First-principles data

compound, space group, theory, formation energy from the elements [eV atom⁻¹], measured
mercury thiogallate, Ama2, GGA-PBEsol, -0.53, -
ThHf2O6, P-31m, SevenNet-0 (machine-learned potential), -3.63, -
rutile tin dioxide, P42/mnm, GGA-PBE, -1.64, "formation enthalpy -577.6 kJ/mol, or -1.995 eV/atom (298 K)"
Ta4CN3, Cmmm, GGA-PBE, -0.84, -